Computed values

We ran DFT-LDA on Sr₃MgIn₂ [P4/mmm, #123] and found that its density of states N(E) averaged over approximately EF ± 0.2 eV is 0.685 states/eV per atom.
We ran DFT (PBEsol) on Rb2PdAsP [P21/m] (+1.2% biaxial strain in the (001) plane) and found that its total energy per atom referenced to zero strain is 0.748 meV per atom and its half-trace of the in-plane stress tensor (compression negative) is 0.341 GPa.
When Mg4Cd2TeSe5 [P1] (+2% uniaxial strain along [001]) is calculated with DFT (PBEsol), the distance from Mg to its farthest first-shell neighbor is 2.767 Å and the average strain perpendicular to the loading direction is -0.704 %.
We ran r2SCAN meta-GGA on Cd₄Zn₂SeS₃Te₂ [C2, #5] (remark: without LO-TO splitting) and found that its highest phonon wavenumber at q = 0 (without LO–TO splitting) is 286 cm⁻¹.